An H atom (neighbours Ga at 1.70 Å (which has 4 O), Zn at 1.72 Å (4 O); nearest O at 2.45 and 2.52 Å) at an O vacancy with one H 2.4 Å away (charge -1; as H on metal; the missing O was bonded to 3 Ga; the metals nearest to the vacant site are Ga at 1.5 Å, Ga at 1.7 Å, Ga at 2.1 Å, Ga at 3.1 Å and Zn at 3.4 Å) in amorphous GaZnO_x (Ga/Zn = 5/1) was studied in HSE06 on r²SCAN geometries (remark: such values missed their lab check, which had only other elements; a learned potential made the glass; metals trap two of the electrons; the sign means little, as η is near 1), where its ²H C_Q equals 0.045 MHz and its asymmetry parameter of the nuclear quadrupole interaction equals 0.90.

Within r2SCAN, an H atom (neighbours Zn at 1.60 Å (which has 3 O), Zn at 1.91 Å (5 O); nearest O at 2.60 and 2.63 Å) at interstitial H (charge -1; as H on metal; nearest metals Zn at 1.6 Å, Zn at 1.9 Å, Ga at 2.5 Å, Zn at 2.6 Å and Ga at 3.0 Å) in a-In–Ga–Zn–O with cation ratio In:Ga:Zn = 1:1:2 (remark: such values missed their lab check, which had only other elements; a learned potential made the glass; usually not the lowest form at this charge) is found to have a ²H C_Q of 0.058 MHz and an asymmetry parameter of the nuclear quadrupole interaction of 0.38.

An H atom (neighbours Ga at 1.61 Å (which has 3 O), Zn at 1.80 Å (3 O); nearest O at 2.78 and 2.81 Å) at an O vacancy holding one H (charge -1; as H on metal; the missing O was bonded to 1 In, 1 Ga and 2 Zn; nearest metals Ga at 1.9 Å, Zn at 2.1 Å, In at 2.4 Å, Zn at 2.6 Å and In at 3.3 Å) in a-In–Ga–Zn–O with cation ratio In:Ga:Zn = 1:1:4 was studied in r2SCAN (remark: such values missed their lab check, which had only other elements; a learned potential made the glass; it may ionize in a larger cell; metals trap two of the electrons, and in HSE06 such forms are almost never as stable as charge +1), where its ²H C_Q equals 0.069 MHz and its asymmetry parameter of the nuclear quadrupole interaction equals 0.34.

Within r2SCAN, an H atom (neighbours Zn at 1.73 Å (which has 3 O), In at 1.92 Å (5 O); nearest O at 2.58 and 2.60 Å) at interstitial H (charge -1; as H on metal; nearest metals Zn at 1.7 Å, In at 1.9 Å, In at 3.1 Å, Zn at 3.2 Å and In at 3.2 Å) in a-In–Ga–Zn–O with cation ratio In:Ga:Zn = 4:1:1 (remark: such values missed their lab check, which had only other elements; a learned potential made the glass; usually not the lowest form at this charge) is found to have a ²H C_Q of 0.050 MHz and an asymmetry parameter of the nuclear quadrupole interaction of 0.35.

An H atom (neighbours In at 1.77 Å (which has 4 O), In at 2.40 Å (5 O); nearest O at 2.75 and 2.79 Å) at an O vacancy holding one H (charge -1; as H on metal; the missing O was bonded to 3 In and 1 Zn; nearest metals In at 1.8 Å, In at 2.3 Å, Zn at 2.7 Å, In at 3.7 Å and In at 3.8 Å) in amorphous InZnO_x (In/Zn = 2/1) was studied in LAK on r²SCAN geometries (remark: such values missed their lab check, which had only other elements; a learned potential made the glass; it may ionize in a larger cell; metals trap two of the electrons, and in HSE06 such forms are almost never as stable as charge +1), where its ²H C_Q equals 0.052 MHz and its asymmetry parameter of the nuclear quadrupole interaction equals 0.23.

An H atom (of a hydroxyl; nearest O at 0.973 and 2.12 Å; its O has Zn at 2.03 Å (which has 4 O), In at 2.08 Å (5 O)) at an O vacancy holding two H (charge +2; as one H on metal and a hydroxyl; the missing O was bonded to 2 In and 1 Zn; nearest metals In at 1.8 Å, Zn at 2.5 Å, Zn at 2.7 Å, In at 2.8 Å and Zn at 3.2 Å) in a-In–Ga–Zn–O with cation ratio In:Ga:Zn = 2:1:2 was studied in r2SCAN (remark: such values missed their lab check, which had only other elements; a learned potential made the glass; the structure isn't a minimum in HSE06; includes a lasting rearrangement of the glass), where its ²H C_Q equals 0.270 MHz and its asymmetry parameter of the nuclear quadrupole interaction equals 0.08.